Simulation summary

r2SCAN-D4//ωB97X-D3(BJ) predicts that gaseous CdMe2 (name: dimethylcadmium) (remark: this method's mean absolute error is over its lab check's limit) has a vertical ionization energy of 8.74 eV.